Simulation summary

Compound  Functional  Reactant Cr-Br distance to the leaving group [Å]  Overall Wiberg-Mayer bond order between the leaving ligand and the rest of the complex  Reciprocal of the compliance constant of the bond that breaks [N/m]  net Bader charge on the leaving group in the reactant [e]  Electronic dissociation energy to unrelaxed fragments [kJ/mol]
gas-phase reaction CrBr3 → CrBr2 + Br  PBE0-D3(BJ)  2.269  0.91  216  -0.47  250